First-principles data

## Cr3Si-type Mo₃Sn, ε_biax = -3% in the (001) plane
TM results
average volume per atom: 15.8 Å³/atom

## InGa2Al3Sb6 (P3m1), at 3 GPa
DFT (PBEsol) results
average volume per atom: 28.3 Å³/atom